DFT results

Compound; Space group; Method; Result
Fe5Sb(PO4)6; #1; r2SCAN+U; "nearest neighbours (P–O) 1.50 Å; nearest neighbours (Fe–O) 1.92 Å; nearest neighbours (Sb–O) 1.93 Å"
CBr3F; #62; r2SCAN+rVV10; "nearest neighbours (C–F) 1.34 Å; nearest neighbours (C–Br) 1.94 Å"
CaPtAu2Ga4; #166; r2SCAN meta-GGA; "unscreened plasma energy of free electrons 6.05 eV; least unscreened plasma energy over polarisations 1.92 eV; lowest plasmon 13.10 eV; plasmonic quality −ε1/ε2 at 633 nm 0.54; sunlight absorbed by an opaque piece 30 %; daylight through a 10 nm film 21 %"
Ba5CaAu3; #10; r2SCAN meta-GGA; "electrons per atom (filled shells, Ba 5p) 6.0; band centre from the Fermi level (filled shells, Ba 5p) -14.60 eV; electrons per atom (filled shells, Au 5d) 9.8; band centre from the Fermi level (filled shells, Au 5d) -4.89 eV"
Zn2SnF6; #162; r2SCAN meta-GGA; "electrons per atom (filled shells, F 2p) 5.7; band centre from the valence band top (filled shells, F 2p) -4.35 eV"
AuSbO4; #15; r2SCAN + spin-orbit coupling; r2SCAN gap with the coupling 2.40 eV
YCoNi2; #166; r2SCAN meta-GGA; energy of formation -0.2 eV per atom
BaPt2SnBi; #11; r2SCAN+rVV10; energy of formation -0.8 eV per atom